Simulation summary

| Crystal | System | Functional | Wavenumber of the lowest-lying optical phonon at the Brillouin zone centre (negative if imaginary) [cm⁻¹] |
|---|---|---|---|
| antifluorite Li2O | uniaxial strain ε = +3% along [001] | rigid-ion Morse (force field) | 468.2 |